| Crystal | Symmetry | System | Theory | Remark | Result |
|---|---|---|---|---|---|
| alpha-quartz GeO2 | P3121 | Al on Ge's site next to N on O's site, charge 0, spin 1, about C1 symmetry, nucleus: O with 2 Ge at 1.75 Å, 3.18 Å from the atom with the most spin | PBEsol on HSE06 geometries | - | ¹⁷O Fermi contact term -2.75 MHz; A$_{dip}$(¹⁷O) (A∥ = A$_{iso}$ + 2A_dip) -1.23 MHz; ¹⁷O quadrupole coupling constant -7.12 MHz; site spin magnetisation (Voronoi-cell integration) 0.014 electrons |
| alpha-Al$_2$O$_3$ | R$\bar{3}$c | Cd-on-Al substitution (Cd$_{\mathrm{Al}}$), charge 0, spin 1/2, about C1 symmetry, nucleus: O with 3 Al at 1.83 to 1.95 Å and 1 Cd at 2.23 Å, 2.67 Å from the atom with the most spin | PBEsol on HSE06 geometries | - | ¹⁷O Fermi contact term -5.42 MHz; A$_{dip}$(¹⁷O) (A∥ = A$_{iso}$ + 2A_dip) -12.1 MHz; ¹⁷O quadrupole coupling constant 2.08 MHz; site spin magnetisation (Voronoi-cell integration) 0.074 electrons |
| m-HfO$_2$ | - | Sc–Cu complex (Sc$_{\mathrm{Hf}}$–Cu$_{\mathrm{i}}$), charge +1, spin 1/2, about C1 symmetry, nucleus: O with 1 Cu at 1.91 Å, 2 Hf at 2.11 to 2.18 Å and 1 Sc at 2.21 Å, 1.91 Å from the atom with the most spin | HSE06 hybrid DFT | - | ¹⁷O Fermi contact term -41.8 MHz; A$_{dip}$(¹⁷O) (A∥ = A$_{iso}$ + 2A_dip) -15.6 MHz; ¹⁷O quadrupole coupling constant -3.40 MHz; EFG asymmetry parameter η 0.63; site spin magnetisation (Voronoi-cell integration) 0.087 electrons; integrated s spin density inside the atomic PAW sphere 0.005 electrons |
| beta-Ga$_2$O$_3$ | - | Fe–Sn complex (Fe$_{\mathrm{Ga}}$–Sn$_{\mathrm{Ga}}$), charge +1, spin 5/2, on the Ga site with 6 O at a mean 2.00 Å and the Ga site with 6 O at a mean 2.00 Å, about C1 symmetry, nucleus: O with 3 Ga at 1.87 to 2.08 Å and 1 Fe at 2.12 Å, 2.12 Å from the atom with the most spin | DD-PBE0 on HSE06 geometries | - | ¹⁷O Fermi contact term -9.44 MHz; A$_{dip}$(¹⁷O) (A∥ = A$_{iso}$ + 2A_dip) -2.62 MHz; ¹⁷O quadrupole coupling constant -2.48 MHz; site spin magnetisation (Voronoi-cell integration) 0.072 electrons |
| α-quartz SiO2 | P3221 | P on Si's site next to Sn on Si's site, charge 0, spin 1/2, about C1 symmetry, nucleus: O with 1 Si at 1.60 Å and 1 Sn at 2.02 Å, 2.02 Å from the atom with the most spin | DD-PBE0 on HSE06 geometries | - | ¹⁷O Fermi contact term -97.9 MHz; A$_{dip}$(¹⁷O) (A∥ = A$_{iso}$ + 2A_dip) -31.5 MHz; ¹⁷O quadrupole coupling constant 4.08 MHz; site spin magnetisation (Voronoi-cell integration) 0.180 electrons |
| anatase (O$_2$Ti) | - | Al–N complex (Al$_{\mathrm{Ti}}$–N$_{\mathrm{O}}$), charge +1, spin 1/2, about Cs symmetry, nucleus: O with 1 N at 1.33 Å and 2 Ti at 2.02 to 2.16 Å, 1.33 Å from the atom with the most spin | DD-PBE0 on HSE06 geometries | - | ¹⁷O Fermi contact term -25.8 MHz; A$_{dip}$(¹⁷O) (A∥ = A$_{iso}$ + 2A_dip) -52.8 MHz; ¹⁷O quadrupole coupling constant -9.63 MHz; site spin magnetisation (Voronoi-cell integration) 0.296 electrons |
| wurtzite OZn | P6$_3$mc | Ga–N complex (Ga$_{\mathrm{Zn}}$–N$_{\mathrm{O}}$), charge +1, spin 1/2, about Cs symmetry, nucleus: O with 4 Zn at 1.93 to 2.00 Å, 3.31 Å from the atom with the most spin, mean of 2 alike | PBEsol on HSE06 geometries | - | ¹⁷O Fermi contact term -0.04 MHz; A$_{dip}$(¹⁷O) (A∥ = A$_{iso}$ + 2A_dip) -4.34 MHz; ¹⁷O quadrupole coupling constant -0.34 MHz; site spin magnetisation (Voronoi-cell integration) 0.024 electrons |
| MgO | Fm-3m | Ga on Mg's site next to Sc on Mg's site, charge -1, spin 1/2, about C2v symmetry, nucleus: O with 5 Mg at 2.03 to 2.13 Å and 1 Sc at 2.20 Å, 2.2 Å from the atom with the most spin, mean of 2 alike | HSE06 hybrid DFT | - | ¹⁷O Fermi contact term -1.66 MHz; A$_{dip}$(¹⁷O) (A∥ = A$_{iso}$ + 2A_dip) -4.71 MHz; site spin magnetisation (Voronoi-cell integration) 0.040 electrons; site-projected net spin of p character (PAW sphere) 0.013 electrons |
| monoclinic O$_2$Zr | - | Ti–Y complex (Ti$_{\mathrm{Zr}}$–Y$_{\mathrm{Zr}}$), charge 0, spin 1/2, about C1 symmetry, nucleus: O with 3 Zr at 2.18 to 2.22 Å and 1 O at 2.33 Å, with the most spin | PBEsol on HSE06 geometries | a lower, rearranged state exists | ¹⁷O Fermi contact term -28.7 MHz; A$_{dip}$(¹⁷O) (A∥ = A$_{iso}$ + 2A_dip) -83.2 MHz; ¹⁷O quadrupole coupling constant -7.91 MHz; site spin magnetisation (Voronoi-cell integration) 0.540 electrons |
| bixbyite In2O3 | Ia-3 | Zr on In's site next to interstitial O, charge 0, spin 1/2, on the In site with 6 O at a mean 2.19 Å, about C1 symmetry, nucleus: O with 1 Zr at 2.01 Å, 1 O at 2.09 Å and 1 In at 2.10 Å, part of the defect and with the most spin | DD-PBE0 on HSE06 geometries | this charge is never the stable one | ¹⁷O Fermi contact term -45.9 MHz; A$_{dip}$(¹⁷O) (A∥ = A$_{iso}$ + 2A_dip) -91.5 MHz; ¹⁷O quadrupole coupling constant -9.34 MHz; site spin magnetisation (Voronoi-cell integration) 0.570 electrons |
| rutile SnO2 | P42/mnm | N on O's site next to N on O's site, charge +1, spin 1/2, about C1 symmetry, nucleus: O with 3 Sn at 2.06 Å, 3.73 Å from the atom with the most spin | r²SCAN on HSE06 geometries | this charge is never the stable one; in a test radical the isotropic part was over 25% off the all-electron value | ¹⁷O Fermi contact term -9.34 MHz; A$_{dip}$(¹⁷O) (A∥ = A$_{iso}$ + 2A_dip) -3.29 MHz |
| zircon-type O$_4$SiZr | - | Al–F complex (Al$_{\mathrm{Si}}$–F$_{\mathrm{O}}$), charge -1, spin 1/2, about Cs symmetry, nucleus: O with 1 Si at 1.61 Å and 2 Zr at 2.16 to 2.19 Å, 2.16 Å from the atom with the most spin | DD-PBE0 on HSE06 geometries | - | ¹⁷O Fermi contact term 6.45 MHz; A$_{dip}$(¹⁷O) (A∥ = A$_{iso}$ + 2A_dip) -2.27 MHz; site spin magnetisation (Voronoi-cell integration) 0.045 electrons |
| ordered Hf$_{0.5}$Zr$_{0.5}$O$_2$ | Pc | Ga–Ga complex (Ga$_{\mathrm{Hf}}$–Ga$_{\mathrm{Hf}}$), polar orthorhombic phase, Hf and Zr in alternate (001) planes, charge -1, spin 1/2, about C1 symmetry, nucleus: O with 1 Ga at 1.90 Å and 1 Zr at 2.19 Å, with the most spin | HSE06 hybrid DFT | this charge is never the stable one | ¹⁷O Fermi contact term -46.3 MHz; A$_{dip}$(¹⁷O) (A∥ = A$_{iso}$ + 2A_dip) -110 MHz; ¹⁷O quadrupole coupling constant -11.4 MHz; EFG asymmetry parameter η 0.67; site spin magnetisation (Voronoi-cell integration) 0.710 electrons; integrated s spin density inside the atomic PAW sphere 0.011 electrons |
| antiferrodistortive O$_3$SrTi | - | Mg–vacancy complex (Mg$_{\mathrm{Ti}}$–V$_{\mathrm{O}}$), charge +1, spin 1/2, on the O site with 4 Sr and 2 Ti at a mean 2.49 Å, about C1 symmetry, nucleus: O with 2 Ti at 1.90 to 2.05 Å and 2 Sr at 2.62 to 2.68 Å, 2.85 Å from the atom with the most spin | PBEsol on HSE06 geometries | this charge is never the stable one; some of the distortion may be the host's own | ¹⁷O Fermi contact term -3.34 MHz; A$_{dip}$(¹⁷O) (A∥ = A$_{iso}$ + 2A_dip) -7.46 MHz; ¹⁷O quadrupole coupling constant -1.14 MHz; site spin magnetisation (Voronoi-cell integration) 0.048 electrons |
| hexagonal La$_2$O$_3$ | - | Al–N complex (Al$_{\mathrm{La}}$–N$_{\mathrm{O}}$), charge +2, spin 1/2, on the O site with 4 La at a mean 2.39 Å, about C1 symmetry, nucleus: O with 5 La at 2.42 to 2.98 Å, 3.14 Å from the atom with the most spin | PBEsol on HSE06 geometries | - | ¹⁷O Fermi contact term -5.33 MHz; A$_{dip}$(¹⁷O) (A∥ = A$_{iso}$ + 2A_dip) -5.55 MHz; ¹⁷O quadrupole coupling constant 0.80 MHz; site spin magnetisation (Voronoi-cell integration) 0.037 electrons |
| cubic Y2O3 | Ia-3 | F on O's site next to Zr on Y's site, charge -1, spin 1/2, on the Y site with 6 O at a mean 2.28 Å, about C1 symmetry, nucleus: O with 4 Y at 2.23 to 2.28 Å, 4.06 Å from the atom with the most spin | HSE06 hybrid DFT | - | ¹⁷O Fermi contact term -14.2 MHz; A$_{dip}$(¹⁷O) (A∥ = A$_{iso}$ + 2A_dip) -3.30 MHz; ¹⁷O quadrupole coupling constant -0.83 MHz; EFG asymmetry parameter η 0.76; site spin magnetisation (Voronoi-cell integration) 0.061 electrons; integrated s spin density inside the atomic PAW sphere 0.002 electrons |